formula; system; method; remark; core-level Ru 3d5/2 binding-energy shift (relative to Ru bonded to 10 C in gaseous Ru(EtCp)2) [eV]
OH-terminated amorphous HfO₂ (6.7 OH nm⁻²); "Ru atom (in a molecule with no bond to the surface; bonded to 10 C) of intact adsorbed Ru(EtCp)2, surface concentration Γ = 0.84 nm⁻²"; HSE06 ΔSCF on r²SCAN+rVV10 geometries; "not checked against measurements; one small patch, and a learned potential made the glass; less sure for a transition metal in a compound"; -0.57
bare, unpassivated (101̄0) AlN; Ru atom (bonded to 9 C, and to Al of the surface) of intact adsorbed Ru(EtCp)2, surface concentration Γ = 0.59 nm⁻²; HSE06 ΔSCF on r²SCAN+rVV10 geometries; "not checked against measurements; partly dissociated, with a bond stretched by over 18%; less sure for a transition metal in a compound"; -0.54